When Ta18Al6C12O in P-62m (NM calculation) is calculated with DFT-r2SCAN, the mass density is 12.35 g/cm3, the cohesive energy of the solid is 7.65 eV per atom and the DOS(EF) is 0.259 per eV per atom.
We ran r2SCAN+rVV10 on Ba3Ca4Au4 in Immm and found that its mass density is 6.34 g/cm3, its energy above the lowest-energy combination of other phases is 34 meV per atom, its cohesive energy of the solid is 3.39 eV per atom and its DOS(EF) is 0.77 per eV per atom.
When Mg2Si2As3P in C2 is calculated with r2SCAN+rVV10, the mass density is 3.32 g/cm3, the energy above the lowest-energy combination of other phases is 2 meV per atom and the cohesive energy of the solid is 3.68 eV per atom.
When Cs3(O2)2 in Fdd2 is calculated with r2SCAN+rVV10, the mass density is 4.68 g/cm3, the energy above the lowest-energy combination of other phases is 6 meV per atom and the cohesive energy of the solid is 3.10 eV per atom.
We ran r2SCAN+rVV10 on titanium(IV) carbonate in P2_1/c and found that its mass density is 2.87 g/cm3, its energy above the lowest-energy combination of other phases is 41 meV per atom and its cohesive energy of the solid is 6.17 eV per atom.
When magnesium tantalate in Pbcn is calculated with DFT-r2SCAN, the mass density is 7.84 g/cm3, the energy above the lowest-energy combination of other phases is -47 meV per atom and the cohesive energy of the solid is 6.99 eV per atom.
When LiScO2 in I41/amd is calculated with r2SCAN+rVV10, the mass density is 3.47 g/cm3, the energy above the lowest-energy combination of other phases is -72 meV per atom and the cohesive energy of the solid is 6.18 eV per atom.
We ran DFT-r2SCAN on SrPt2In5 in Immm and found that its mass density is 9.24 g/cm3, its energy above the lowest-energy combination of other phases is 25 meV per atom, its cohesive energy of the solid is 3.77 eV per atom and its DOS(EF) is 0.27 per eV per atom.
We ran DFT-r2SCAN on WC-type ZrSe and found that its mass density is 7.02 g/cm3, its energy above the lowest-energy combination of other phases is -141 meV per atom, its cohesive energy of the solid is 5.66 eV per atom and its DOS(EF) is 0.08 per eV per atom.
When NaTl3Se4 in P4/mcc is calculated with r2SCAN+rVV10, the mass density is 7.34 g/cm3, the energy above the lowest-energy combination of other phases is 9 meV per atom and the cohesive energy of the solid is 2.89 eV per atom.
We ran DFT-r2SCAN on Ca4MgAl2Si3O14 in P1 and found that its mass density is 3.00 g/cm3, its energy above the lowest-energy combination of other phases is 36 meV per atom and its cohesive energy of the solid is 6.21 eV per atom. Measurements on Ca4MgAl2Si3O14 (melilite, P-421m) find a density of 2.95 g/cm³.
We ran DFT-r2SCAN on Ti3VMo in C2/m and found that its mass density is 5.99 g/cm3, its energy above the lowest-energy combination of other phases is 16 meV per atom, its cohesive energy of the solid is 4.91 eV per atom and its DOS(EF) is 1.08 per eV per atom.